{"compound": "orthorhombic Si₃Ge₂C₃", "space_group": "Cmm2", "system": "biaxially strained by +1.5% in the (001) plane", "method": "PBE", "longest distance from C to its first shell of neighbours [Å]": 2.090, "strain normal to the (001) plane [%]": -1.093}
{"compound": "GeC3Si6", "space_group": "Cm", "system": "+1% biaxial strain in the (001) plane", "method": "PBEsol", "longest distance from C to its first shell of neighbours [Å]": 2.038, "strain normal to the (001) plane [%]": -0.716}
{"compound": "monoclinic GeSi₃C₃Sn", "space_group": "Pm", "system": "P = 5 GPa", "method": "LDA", "longest distance from C to its first shell of neighbours [Å]": 1.926, "change in volume [%]": -3.097}
{"compound": "orthorhombic GeSiC", "space_group": "Imm2", "system": "biaxially strained by -2% in the (001) plane", "method": "PBEsol", "longest distance from C to its first shell of neighbours [Å]": 2.017, "strain normal to the (001) plane [%]": 1.896}
{"compound": "cementite (iron carbide)", "system": "+1% strain applied along the [001] axis", "method": "PBE", "longest distance from C to its first shell of neighbours [Å]": 2.012, "mean transverse strain [%]": -0.301}
{"compound": "orthorhombic Ge₂CSe₆", "space_group": "C222", "system": "P = 1.5 GPa", "method": "PBE", "longest distance from C to its first shell of neighbours [Å]": 2.005, "change in volume [%]": -4.546}
{"compound": "orthorhombic ZrTa₂WC₄", "space_group": "Cmmm", "system": "biaxially strained by +1% in the (010) plane", "method": "PBE", "longest distance from C to its first shell of neighbours [Å]": 2.320, "strain normal to the (010) plane [%]": -0.307}
{"compound": "orthorhombic Sn₂CSe₆", "space_group": "C222", "system": "P = 1.5 GPa", "method": "PBE", "longest distance from C to its first shell of neighbours [Å]": 1.995, "change in volume [%]": -6.136}
{"compound": "monoclinic PbGeCO₆", "space_group": "P2", "system": "P = 2.5 GPa", "method": "PBE", "longest distance from C to its first shell of neighbours [Å]": 1.398, "change in volume [%]": -4.100}
{"compound": "orthorhombic PbSi₂C₃", "space_group": "Imm2", "method": "PBE", "longest distance from C to its first shell of neighbours [Å]": 1.947}
{"compound": "V3Hf2Ta3C8", "space_group": "Pm", "system": "+1% biaxial strain in the (100) plane", "method": "PBE", "longest distance from C to its first shell of neighbours [Å]": 2.372, "strain normal to the (100) plane [%]": -0.497}
{"compound": "monoclinic ordered Ta₀.₅Nb₂.₅CN₂", "space_group": "C2/m", "system": "biaxially strained by -0.8% in the (010) plane", "method": "r2SCAN", "longest distance from C to its first shell of neighbours [Å]": 2.184, "strain normal to the (010) plane [%]": 0.594}